{"compound": "magnesia", "system": "Sb_Mg center, charge +1, no free-carrier scattering, 1e20 defects/cm³", "method": "r2SCAN + T-matrix and Boltzmann transport", "remark": "this method missed its lab check on dopants that give free carriers; the defect's scattering is probably a little low", "⟨τph-def⁻¹⟩ at 2 THz (IFC perturbation only) [ns⁻¹]": 0.15, "⟨τph-def⁻¹⟩ at 3 THz (IFC perturbation only) [ns⁻¹]": 1.1, "⟨τph-def⁻¹⟩ at 4 THz (IFC perturbation only) [ns⁻¹]": 5.3, "⟨τph-def⁻¹⟩ at 6 THz (IFC perturbation only) [ns⁻¹]": 80, "⟨τph-def⁻¹⟩ at 8 THz (IFC perturbation only) [ns⁻¹]": 140, "⟨τph-def⁻¹⟩ at 12 THz (IFC perturbation only) [ns⁻¹]": 190}
{"compound": "amorphous Al₂O₃ with 7.2 OH/nm²", "system": "Mo(C6H6)2 adsorbed on a full inhibitor layer of aniline (bound by aniline + OH* → C6H6N* + H2O; 4.5 per nm²), 1.11 nm² cell", "method": "rev-vdW-DF2//r2SCAN+rVV10", "remark": "not checked against measurements; a structure isn't fully relaxed; one patch of a glass that a learned potential made; the slab has a lower form", "energy change on adsorption of the intact molecule (negative if bound) [eV]": -0.50}